DFT results

With HSE06@PBE, we obtain for the (11-20) face of ordered Hg<sub>0.5</sub>Mg<sub>0.5</sub>Te (R3m, #160) (6.9 Å film) a theoretical smallest direct gap of 1.975 eV.
With r²SCAN+D3(BJ), we obtain for CaMgP<sub>2</sub>Te<sub>5</sub>Se (P1, #1) a ΔH<sub>mix</sub> relative to CaMgP<sub>2</sub>Se<sub>6</sub> (R3) and CaMgP<sub>2</sub>Te<sub>6</sub> (R3) of 6.169 meV per atom.
With r2SCAN, we obtain for Hf<sub>2</sub>NiZnN (P4/nmm, #129) a ΔE<sub>f</sub> of -0.93 eV per atom.
Calculations on a neutral oxygen vacancy (site 1 of 3) in FeSO<sub>4</sub> (Pmn2<sub>1</sub>, #31) (24-atom cell) with PBEsol+DMFT (remark: not the ground state) yield a largest local d moment surviving at long times in the paramagnet of 3.886 μB and a maximum equal-time d-shell moment of 3.901 μB.
Calculations on a thin film exposing the (001) face of SrZn (about 12 Å thick) with PBEsol yield an electronic density of states near the Fermi level (within about 0.2 eV) of 0.914 states/eV per atom.
Calculations on the (100) face of ScZrIn (I4mm, #107) (4.9 Å film) with vdW-DF2 (remark: doubtful: it includes the strain energy of another functional's geometry) yield a surface energy σ of 1.22 J/m².
With r2SCAN, we obtain for a neutral copper vacancy in Nb<sub>2</sub>Co<sub>3</sub>Cu (R-3m, #166) (24-atom cell) a mean outward relaxation of the nearest neighbours around the defect of -0.114 Å and a maximum host-atom displacement Δr<sub>max</sub> of 0.128 Å.
With GAM, we obtain for a thin film exposing the (100) face of WCo<sub>2</sub>Ni (about 9 Å thick ({110} on the underlying tetragonal axes), with Ir for the outermost Co) an electron work function of 4.85 eV.
With PBEsol+D3(BJ), we obtain for a neutral indium vacancy in HgIn<sub>2</sub>S<sub>4</sub> (I4<sub>1</sub>/amd, #141) (28-atom cell, from the pure elements) (remark: doubtful: it includes the strain energy of another functional's geometry) a ΔE<sub>f</sub> of 5.80 eV.
Calculations on a titanium dopant on a scandium site in Sc<sub>2</sub>Ni<sub>3</sub>Zn (P6<sub>3</sub>/mmc, #194) (1 in 12) with r2SCAN yield an electronic density of states near the Fermi level (within about 0.4 eV) of 0.654 states/eV per atom.
With LDA, we obtain for a thin film exposing the (001) face of CaGaAl<sub>2</sub> (about 11 Å thick (on the ordered crystal's own axes)) an electron work function of 3.66 eV.
With PBEsol, we obtain for BaAl3GaO7 (P63) a ΔE<sub>f</sub> of -2.85 eV per atom.
Calculations on NbSnS2Se2 (P-3m1) with r²SCAN+D3(BJ) yield an electronic density of states near the Fermi level (within about 0.4 eV) of 0.301 states/eV per atom.
With PET-MAD-S 1.6 (machine-learned potential), we obtain for a neutral selenium vacancy in a sheet of PtPdTe<sub>3</sub>Se (24-atom cell, from the pure elements) (remark: doubtful: it includes the strain energy of another functional's geometry) a ΔE<sub>f</sub> of 0.57 eV.
Calculations on Ni5AlSeS (Cmcm) with SevenNet-l3i5 (machine-learned potential) (remark: doubtful: it includes the strain energy of another functional's geometry) yield a ΔE<sub>f</sub> of -0.43 eV per atom.
With PBEsol+DMFT, we obtain for the (100) face of CdVO<sub>3</sub> (Pnma, #62) (14.3 Å film) a largest local d moment surviving at long times in the paramagnet of 0.998 μB and a maximum equal-time d-shell moment of 1.579 μB.